DFT results

Crystal	Case	Method	Result
third transition state in the aqueous cleavage of the Si-C bond of SiF3-CH3 (a cluster model of a low-k organosilicate) by HF2⁻	3 further explicit waters, etchant at 1 mol/L, associative path; at this point: Si-C breaks and 2 H transfers	B3LYP-D4/C-PCM	Si–C_LG distance (LG: leaving group) 2.199 Å; magnitude of the imaginary wavenumber 1287 cm^-1
post-reactive complex for Co(CH2CHCH2)(CO)3 + SiH2Cl2 → CoCl(CO)3 + SiH2ClCH2CHCH2 (ligand exchange, gas phase)	singlet spin state	ωB97X-D3(BJ)	Si–C separation for the bond created by the reaction 1.87 Å; bond order (Mayer) of the Si–C bond formed on going from reactants to products 1.07
reactant-side complex (gas-phase ligand exchange, Al(C2H5)3 + SiH2Cl2 → Al(C2H5)2Cl + SiH2ClCH2CH3)	singlet spin state	ωB97X-D3(BJ)	Si–C separation for the bond created by the reaction 3.45 Å; bond order (Mayer) of the Si–C bond formed on going from reactants to products 0.02
gaseous SiMe2Br⁻	singlet, anion of: bromodimethylsilicon	ωB97X-D3(BJ)	center–ligand internuclear distance R(Si–C) 1.935 Å; internuclear separation R(Si–Br) 2.430 Å; bond angle ∠(Br–Si–C) 95 degrees; C–Si–C interatomic angle 97 degrees
gaseous SiMeBr⁺	doublet, cation of: bromo(methyl)silicon	ωB97X-D3(BJ)	internuclear separation R(Si–C) 1.848 Å; internuclear separation R(Si–Br) 2.117 Å; bond angle ∠(Br–Si–C) 119 degrees
gaseous SiMe(NMe2)2	name: bis(dimethylamido)(methyl)silicon	ωB97X-D3(BJ)	center–ligand internuclear distance R(Si–C) 1.888 Å; center–ligand internuclear distance R(Si–N) 1.731 Å; smallest C–Si–N bond angle 108 degrees; maximum C-Si-N angle 114 degrees; N–Si–N interatomic angle 107 degrees
gaseous SiMe(OH)	name: hydroxo(methyl)silicon	ωB97X-D3(BJ)	internuclear separation R(Si–C) 1.888 Å; internuclear separation R(Si–O) 1.665 Å; bond angle ∠(C–Si–O) 97 degrees
reactant-side complex (gas-phase ligand exchange, Ta(CH3)3Cl2 + Si2H6 → TaH(CH3)2Cl2 + CH3SiH2SiH3)	singlet spin state	ωB97X-D3(BJ)	Si–C separation for the bond created by the reaction 3.62 Å; bond order (Mayer) of the Si–C bond formed on going from reactants to products 0.00
second transition state in the aqueous cleavage of the Si-C bond of Si(OH)3-CH2SiH3 (a cluster model of SiC or SiCO) by F⁻	2 further explicit waters, etchant at 1 mol/L, associative path; at this point: Si-C breaks and H transfer	B3LYP-D4/C-PCM	Si–C_LG distance (LG: leaving group) 2.808 Å; magnitude of the imaginary wavenumber 320 cm^-1
first transition state in the aqueous cleavage of the Si-C bond of SiF3-CH3 (a cluster model of a low-k organosilicate) by OH⁻	3 further explicit waters, etchant at 1 mol/L, associative path; at this point: Si-O forms and H transfer	B3LYP-D4/C-PCM	Si–C_LG distance (LG: leaving group) 1.820 Å; magnitude of the imaginary wavenumber 42 cm^-1; length of the partially formed Si-O bond 2.952 Å; angle between the forming bond and the leaving-group bond 80 degrees
second transition state in the aqueous cleavage of the Si-C bond of SiF3-CH(SiH3)2 (a cluster model of SiC or SiCO) by HF	3 further explicit waters, etchant at 1 mol/L, associative path; at this point: Si-O forms, Si-C breaks and 2 H transfers	B3LYP-D4/C-PCM	Si–C_LG distance (LG: leaving group) 2.004 Å; magnitude of the imaginary wavenumber 1079 cm^-1; length of the partially formed Si-O bond 3.092 Å; angle between the forming bond and the leaving-group bond 58 degrees
gaseous Si(nPr)(OMe)3	name: trimethoxy(propyl)silane	ωB97X-D3(BJ)	center–ligand internuclear distance R(Si–C) 1.854 Å; center-to-ligand d_min(Si–O) 1.635 Å; longest Si(center)–O(ligand) distance 1.646 Å; smallest C–Si–O bond angle 107 degrees; maximum C-Si-O angle 113 degrees; smallest O–Si–O bond angle 106 degrees
third intermediate in the aqueous cleavage of the Si-C bond of Si(CH2SiH3)2(OH)-CH2SiH3 (a cluster model of SiC or SiCO) by acid hydrolysis with H3O⁺	3 further explicit waters, etchant at 1 mol/L, dissociative path; at this point: with the bond broken and nothing in its place	B3LYP-D4/C-PCM	Si–C_LG distance (LG: leaving group) 3.819 Å
aqueous species Si(OH)3–CH2Cl	reactant state, dash marks the bond to be attacked	B3LYP-D4/C-PCM	Si–C_LG distance (LG: leaving group) 1.867 Å
post-reactive complex for Si(CH3)4 + BH3 → SiH(CH3)3 + BH2CH3 (ligand exchange, gas phase)	singlet spin state	ωB97X-D3(BJ)	d(Si–C) for the bond broken by the reaction 3.39 Å; Mayer bond order for the silicon–carbon bond that undergoes cleavage in the reaction 0.00; d(B–H) for the bond broken by the reaction 1.31 Å; Mayer bond order for the boron–hydrogen bond that undergoes cleavage in the reaction 0.41; Si–H separation for the bond created by the reaction 1.61 Å; bond order (Mayer) of the Si–H bond formed on going from reactants to products 0.52
the intermediate in the aqueous cleavage of the Si-C bond of SiF3-CH3 (a cluster model of a low-k organosilicate) by OH⁻	3 further explicit waters, etchant at 1 mol/L, associative path; at this point: adduct	B3LYP-D4/C-PCM	Si–C_LG distance (LG: leaving group) 1.865 Å; d(Si–O) of the new bond 1.688 Å; new bond–leaving group bond angle 123 degrees